Calculated properties

Task: estimate the one-shot HSE06 on r2SCAN+rVV10 orbitals and geometries result for an unsupported (111) nanosheet comprising 5 cationic layers of orthorhombic Pca21-ZrO<sub>2</sub> (polarization along c, 2 OH⁻ adsorbed on the positive surface and 2 H⁺ on the negative surface per 46 Å² cell) (remark: not checked against measurements).
Answer: relative energy of the parent bulk polymorph, referenced to bulk monoclinic P21/c 62.4 meV per cation

Q: What does LDA on r2SCAN+rVV10 geometries give for a free-standing (111) film of 5 cation layers cut from polar orthorhombic (Pca21) Hf0.5Zr0.5O2 (polar axis c, Hf and Zr in alternate planes, with 2 H2O taken up on each face per 45 Å² cell) (remark: not checked against measurements)?
A: The relative energy of the parent bulk polymorph, referenced to bulk monoclinic P21/c is 43.3 meV per cation.

Task: estimate the PBEsol on r2SCAN+rVV10 geometries result for an unsupported (001) nanosheet comprising 6 cationic layers of orthorhombic Pca21-HfO<sub>2</sub> (bulk polarization along c, both surfaces with 1 H<sub>2</sub>O adsorbed apiece per 26 Å² cell, surface polarity assigned as cleaved) (remark: not checked against measurements).
Answer: relative energy of the parent bulk polymorph, referenced to bulk monoclinic P21/c 60.0 meV per cation